First-principles data

crystal	space group	method	volume [Å3/atom]
TiSnSe4	P2/m, #10	LDA	23.2